DFT results

Q: What does DD-PBE0 on HSE06 geometries give for Hf on Al's site next to Sc on Al's site in wurtzite AlN (P63mc) (charge -1, spin 1, about Cs symmetry, nucleus: Sc with 4 N at 2.09 to 2.15 Å, part of the defect, 2.79 Å from the atom with the most spin) (remark: not checked against measurements)?
A: The quadrupole coupling eQVzz/h of ⁴⁵Sc is -17.4 MHz.

Task: estimate the HSE06-D3(BJ) result for the band of the Si-O stretch of OH bonded to Hf and Si (one mode per cell) at the reacting site before the step O-HfBr3* + H2S → O-HfBr2(SH)* + HBr (earlier: HfBr4 binds at O-H and loses Br as HBr) on α-cristobalite SiO₂(101) with a single-silanol density of 4.9 nm⁻² (1.6 nm² cell) (remark: not checked against measurements; less sure, as it couples to atoms that were held).
Answer: infrared intensity (per cell, field normal to the surface) 55 km/mol

Task: estimate the HSE06 result for La on Hf's site next to Si on Hf's site in HfO2 (Pca21) (charge 0, spin 1/2, about C1 symmetry, nucleus: Hf with 7 O at 2.05 to 2.23 Å, 2.23 Å from the atom with the most spin) (remark: a lower, rearranged state exists; the electron may be partly the host's own).
Answer: net spin on the atom (in its Voronoi cell) -0.011 electrons, net p spin on the atom (in its PAW sphere) -0.001 electrons and net d spin on the atom (in its PAW sphere) -0.010 electrons

Task: estimate the HISS result for a F–F defect pair (F(C)–Fᵢ) in 4H-silicon carbide (on the quasi-cubic site of C, net spin 0 μB at charge +2 and 1 μB at charge +1) (remark: such barriers missed their lab check, and real ones can be far lower).
Answer: Marcus capture barrier (electron capture at charge +2) 0.72 eV

Task: estimate the RPBE//rev-vdW-DF2 result for the reaction Si2Cl6* → 2 SiCl3* on Ni-terminated δ-Ni2Si(100) (axes b < a < c) precovered with 1.9 PF3 per nm² (1.05 nm² cell) (remark: close to its periodic image, so may depend on the cell's size; any barrier to entering the layer is left out; only an estimate, as no saddle converged).
Answer: energy of the transition state relative to the gas-phase reactant 2.17 eV

Task: estimate the r²SCAN ΔSCF on r²SCAN+rVV10 geometries result for a surface Ge atom (bonded to H and 2 Ge, and to Cl of the adsorbate; 1.6 Å below the adsorbate-free surface's top heavy atom) beside reacted Cl2 (split into Cl (on Ge) and Cl (on Si)) on Si0.5Ge0.5(100), with OH on each dimer's Si and H on its Ge, on alternate sides of the row (coverage 0.82 per nm²) (remark: one random arrangement of the alloy; a 3p hole stands in for the 3d one; other products may be lower).
Answer: core-level Ge 3d5/2 binding energy (from the vacuum level of the adsorbate-free surface, calibrated to one measured line) 34.21 eV, core-level Ge 3d5/2 binding-energy shift (relative to the substrate's own line) 0.89 eV, initial-state part of the Ge 3d5/2 shift (relative to the substrate's own line) 0.61 eV and final-state (screening) part of the Ge 3d5/2 shift (relative to the substrate's own line) 0.28 eV

Q: What does HSE06 give for a Mg–Sn defect pair (Mg(In)–Sn(In)) in bixbyite indium oxide (charge +1, spin 1/2, on the In site with 6 O at a mean 2.18 Å and the In site with 6 O at a mean 2.19 Å, about C1 symmetry, nucleus: In with 6 O at 2.16 to 2.29 Å, 2.29 Å from the atom with the most spin)?
A: The quadrupole coupling eQVzz/h of ¹¹⁵In is 171 MHz, the field-gradient asymmetry η is 0.46, the net spin on the atom (in its Voronoi cell) is -0.005 electrons, the net s spin on the atom (in its PAW sphere) is -0.002 electrons, the net p spin on the atom (in its PAW sphere) is -0.004 electrons and the net d spin on the atom (in its PAW sphere) is -0.001 electrons.

Task: estimate the r²SCAN on r²SCAN+rVV10 geometries result for a Cl atom (bonded to Si, and to Zn of the surface) of intact adsorbed SiH2Cl2 on hydroxylated wurtzite ZnO(0001), with 5.6 bridging OH per nm² (coverage 0.92 per nm²) (remark: the slab has an unscreened polarization field; at best metastable, as a reacted form is lower; a bond of the surface opens).
Answer: Bader charge of Cl (ground state) -0.74 e, Bader charge of Cl (with the core hole, counting its charge) -0.02 e and adsorbate's gain of Bader electrons with the core hole (which overstates the charge transfer) 0.19

Q: What does r²SCAN+rVV10 give for a surface Si atom (bonded to 3 Si, and to Hf of the adsorbate; 1.0 Å below the adsorbate-free surface's top heavy atom) beside intact adsorbed HfCl4 on clean Si(111)-(2×2) adatom–rest-atom surface (coverage 0.65 per nm²) (remark: the real surface's full reconstruction is left out; partly dissociated, with a bond stretched by over 18%; at best metastable, as a reacted form is lower)?
A: The shortest bond length Si-Si is 2.34 Å, the longest bond length Si-Si is 2.36 Å and the bond length Si-Hf (to the adsorbate) is 2.73 Å.

Task: estimate the r²SCAN molecular dynamics result for one impact of a neutral 50 eV Ar atom on free-standing single-layer graphene (incident along the normal, on a line that passes 1.10 Å from C at the top and 1.11 Å from C at the top, slab at 0 K, depths below the host's highest atom, negative above it) (remark: one trajectory, not a mean).
Answer: distance from the projectile to its nearest atom (at 0.8 fs) 3.40 Å, distance from the projectile to its nearest atom (at 5 fs) 2.80 Å, distance from the projectile to its nearest atom (at 9.2 fs) 2.23 Å, distance from the projectile to its nearest atom (at 13.5 fs) 1.79 Å, distance from the projectile to its nearest atom (at 16.3 fs) 1.63 Å and distance from the projectile to its nearest atom (at 19.4 fs) 1.59 Å

Q: What does RPBE on r²SCAN geometries give for Be diffusing by the vacancy mechanism in orthorhombic TiSi₂ (titanium disilicide) (Fddd, no. 70) (on Si's site, paired with a vacancy of Si, axes a < b < c, rich limits set by the pure elements or spontaneous vacancies, ignoring other compounds) (remark: the same calculation in r2SCAN missed its lab check; diffusion in real samples may be far faster)?
A: The activation energy of diffusion with equilibrium vacancies (Ti-rich) is 2.22 eV and the activation energy of diffusion with equilibrium vacancies (Si-rich) is 3.00 eV.

Q: What does optB88-vdW//rev-vdW-DF2 give for the elementary step *O₃ → *O₂ + *O on Ru(0001) in the presence of 1.9 adsorbed MeCp per nm² (1.59 nm² cell) (remark: the same calculation in rev-vdW-DF2 missed its lab check on clean surfaces' barriers; no saddle, as the path falls straight to the products; a reactant or product has no intact minimum)?
A: The energy of the proposed path's top relative to the gas-phase reactant is -3.91 eV.

Task: estimate the HSE06 ΔSCF result for a Si atom (bonded to 2 O at 1.64 to 1.66 Å, 1 C at 2.00 Å and 1 Si at 2.53 Å; 1.4 Å from the defect's centre; 1.3 Å into the amorphous SiO2 from the interface at the C face (000-1) of 4H-SiC) at an O vacancy (charge 0; 1.5 Å into the amorphous SiO2 from the interface at the C face (000-1) of 4H-SiC) in a stack of SiO₂ (nitrided) on SiC (4H polytype, polar planes) (remark: atoms' shifts narrowly missed their lab check; one small model of the interface; the frozen core made Si's shifts 12% too large in test molecules; includes this model's interface dipole).
Answer: core-level Si 2p binding-energy shift (relative to the mean line inside the 4H-SiC without the defect) 1.57 eV

Q: What does r2SCAN give for Mg at the Mo(110)/TaN(0001) coincidence interface with Ta-terminated WC-type TaN (one solute atom per 1.05 nm², matched at 15:14 surface cells, rotated by 0.4°, TaN strained by 1.4% and -0.7%) (remark: not checked against measurements; an idealized interface, with no sites tried inside the TaN)?
A: The segregation energy from a substitutional site in bulk Mo (negative if bound) (most stable site) is -0.08 eV.

Task: estimate the r²SCAN+rVV10 on rescaled rev-vdW-DF2 geometries result for interstitial hydrogen beneath the stepped Rh(211) surface (1.4 H atoms/nm², most stable site 2.15 to 4.3 Å deep) (remark: the same calculation in rev-vdW-DF2 missed its lab check on pure metals; the slab may have a lower magnetic state).
Answer: energy relative to H on the surface 0.98 eV

Q: What does r²SCAN on r²SCAN+rVV10 geometries give for the reaction Si-N + CH3OH → Si-OCH3 + H-N of one molecule with one Si-N bond in amorphous SiBCN containing 8 atomic percent hydrogen (modeled as Si₂₈B₂₄N₅₄C₈H₁₀) (lowest found in a search over such bonds) (remark: barely checked against measurements; the glass is a bond-switching model; this glass's gap and easiest reactions may be those of defects; probably about 0.2 eV too low, to judge by coupled cluster on molecules)?
A: The transition-state energy (relative to the free gas and the empty glass) is -0.23 eV.

Task: estimate the HSE06 on r²SCAN geometries result for an O atom (bonded to 2 In and 1 Ga at 1.81 to 2.14 Å) in amorphous In-Ga oxide (In:Ga = 2:1) (defect-free, quenched sample 7) (remark: such values missed their lab check; a learned potential made the glass).
Answer: quadrupole coupling C_Q of ¹⁷O 5.95 MHz

Task: estimate the r2SCAN result for the SnS-type monolayer SiGeS₂ with Si and S in the upper half and Ge and S in the lower half (relaxed from a polar start) (remark: not checked against measurements; another form is lower than the polar one).
Answer: valence band maximum relative to the vacuum above -5.738 eV and conduction band minimum relative to the vacuum above -3.967 eV

Q: What does ωB97X-D3(BJ) give for the initial complex formed between PtCl₂(CO) and HBr in the gas phase before the oxidative-addition step that yields PtHBrCl₂(CO) (singlet)?
A: The entropy at 298 K and 1 bar relative to the separated reactants is -138.3 J/(mol K) and the total Hirshfeld charge on the first reactant's atoms is -0.26 e.

Task: estimate the RPBE on rescaled r²SCAN geometries result for interstitial P diffusion in orthorhombic IrSi (iridium monosilicide) (Pnma, no. 62) (at rest P takes a site of Si and pushes that atom out) (remark: not checked against measurements; the lowest interstitial has a host atom off its site, which may take a high barrier to reach; in the undisturbed crystal it would dissolve less, bind to vacancies more strongly and perhaps move faster; one hop wasn't confirmed by a DFT saddle, so a barrier may be higher).
Answer: migration barrier for diffusion within the (001) plane (without zero-point energy) 1.38 eV and migration barrier for diffusion within the (001) plane (with zero-point energy from r2SCAN) 1.36 eV

Task: estimate the ωB97X-D3(BJ) result for gaseous Mo(CO)5(py) (name: pentacarbonyl(pyridine)molybdenum).
Answer: Hirshfeld charge on the Mo atom 0.19 e, least positive Hirshfeld charge on one carbonyl ligand -0.14 e, most positive Hirshfeld charge on one carbonyl ligand -0.07 e and Hirshfeld charge on the pyridine ligand 0.21 e

Q: What does rev-vdW-DF2 give for an ordered monolayer of the thiol C6H5F9S (R-SH → RS* + ½ H2, R = 1H,1H,2H,2H-perfluorohexyl) on Cu(100) (clean surface) (2.63 molecules per nm², 1 per cell) (remark: this kind of calculation missed its lab check; without the metal adatoms that real thiolates bind)?
A: The monolayer thickness (from the uncoated surface's top atom to the molecules', not counting H) is 7.9 Å.

Task: estimate the LAK on r²SCAN geometries result for an O atom (bonded to 3 Ga; 3.16 Å from the defect) at an O vacancy holding one H (charge +1; as H on metal; the missing O was bonded to 3 Ga; nearest metals Ga at 2.0 Å, Ga at 2.1 Å, Ga at 2.2 Å, In at 3.5 Å and In at 3.7 Å) in amorphous In-Ga oxide (In:Ga = 1:5) (remark: such values missed their lab check; a learned potential made the glass).
Answer: quadrupole coupling C_Q of ¹⁷O 5.19 MHz

Q: What does PBEsol on r²SCAN geometries give for the recoil ejection of Zr from the surface of initially bare monoclinic ZrO2(-111), then modified (O replaced by 2 Cl: 3.0 per nm²) (kick along the outward normal to the Zr atom, which has 4 Zr-O and 2 Zr-Cl bonds to the surface and lies 2.35 Å below the highest atom, 1.33 nm² cell at 0 K) (remark: not checked against measurements; the free atom's calculated spin isn't the real one's)?
A: The frozen-atom removal energy (to take neutral Zr far away with every atom frozen) is 22.67 eV.

Q: What does LC-ωPBE-D3(BJ)/SMD//B3LYP-D4 give for Ge(SiH₃)(OH)₂–SiH₃ + H2O (aqueous Ge–Si cleavage, SiGe cluster model) (4 further explicit waters, in pure water, associative path) (remark: this method missed its lab check; the change with temperature is unreliable; ωB97M-V's barriers for Ge and SiGe are far above those from measured etch rates)?
A: The log10 of the Eyring rate per bond in s⁻¹ (80 °C, in pure water) is -13.0 and the log10 of the Eyring rate per bond in s⁻¹ (160 °C, in pure water) is -10.1.

Task: estimate the r²SCAN+rVV10 result for a free-standing (101) film of 6 cation layers cut from tetragonal (P42/nmc) ZrO2 (indexed on a 3.6 × 3.6 × 5.2 Å cell, bare, doped with 2 Lu for Zr and 1 O vacancy per 45 Å² cell, dopants in the middle layers) (remark: not checked against measurements; the doped film is only metastable).
Answer: solution energy (taking up bixbyite Lu2O3 and giving off monoclinic ZrO2) 0.035 eV per Lu and magnitude of the change on doping in the vacuum-level step 0.00 eV

Task: estimate the BEEF-vdW on rev-vdW-DF2 geometries result for an ordered monolayer of the phosphonic acid C12H27O3P (R-PO(OH)2 → RPO3H* + H*, R = dodecyl, H* on a surface anion) on bare GaN(10-10) (4.06 molecules per nm², 2 per cell) (remark: not checked against measurements; protons moved, so the layer isn't quite the equation's product).
Answer: reaction energy per molecule (from the uncoated surface and the gas, negative if favourable) -4.70 eV

Q: What does PBEsol on HSE06 geometries give for a Te–vacancy defect pair (Te(As)–Vac(Ga)) in zinc-blende gallium arsenide (F-43m, no. 216) (charge -1, spin 1/2, about Cs symmetry, nucleus: As with 3 Ga at 2.45 Å, with the most spin) (remark: sensitive to the k-mesh; rough, as it's sensitive to the k-mesh)?
A: The quadrupole coupling eQVzz/h of ⁷⁵As is 29.7 MHz.

Q: What does HSE06 ΔSCF give for a Zn atom (bonded to 3 O at 1.86 to 1.91 Å; 2.9 Å from the defect's centre; 5.9 Å into the amorphous InGaZn4O7 from the interface) at an O vacancy (charge +2; 5.5 Å into the amorphous InGaZn4O7 from the interface) in a stack of amorphous HfO2 on amorphous InGaZn4O7 (remark: atoms' shifts narrowly missed their lab check; one small model of the interface; includes a wider rearrangement of the stack)?
A: The core-level Zn 2p binding-energy shift (relative to the mean line inside the amorphous InGaZn4O7 without the defect) is 1.18 eV.

Q: What does r²SCAN+rVV10 give for one triplet O2 molecule in Hf₂Si₂O₅N₂ in the amorphous state (at one cell's bottleneck, centred 1.23 Å from the nearest atom of the undisturbed glass, closest contact O to Hf 2.16 Å, at the transition state) (remark: a learned potential made the glass; bonds of the glass change; the search can miss sites where the gas takes an electron or reacts; for the intact gas, which may also react with the glass; what the saddle joins is unconfirmed; the gas is partly an ion, which semilocal DFT favours; some of the gas's spin passes to the glass; the top is approximate, as no saddle converged)?
A: The harmonic wavenumber of the guest with the glass held still (highest mode) is 1120 cm-1, the harmonic wavenumber of the guest with the glass held still (2nd highest mode) is 420 cm-1, the harmonic wavenumber of the guest with the glass held still (3rd highest mode) is 410 cm-1, the harmonic wavenumber of the guest with the glass held still (4th highest mode) is 360 cm-1 and the harmonic wavenumber of the guest with the glass held still (5th highest mode) is 210 cm-1.

Task: estimate the ωB97M-V/SMD//B3LYP-D4 result for the process SiF₃(CH₂F) + H₂O → CH₃F + SiF₃(OH) in the aqueous phase (undissociated molecules at 1 mol/L in pure water, no explicit solvent) (remark: checked against only a few measurements).
Answer: Gibbs energy of reaction at 25 °C -121.6 kJ/mol and electronic energy of reaction -111.0 kJ/mol

Task: estimate the r2SCAN result for a suspended 0.45 nm diameter [110]-oriented nanowire of cubic OsAl (Pm-3m, no. 221) (5 atoms per repeat, as Al3Os2).
Answer: share of the bulk's bonds lost in the ideal cut (bonds of up to 3.12 Å) 60 % and share of undercoordinated atoms in the ideal cut 100 %